First-principles data

formula, symmetry, case, method, theoretical band gap E_g [eV]
CuGaSiO4, "Cc, No. 9", ε_biax = -1.5% in the (001) plane, optB88-vdW, 0.7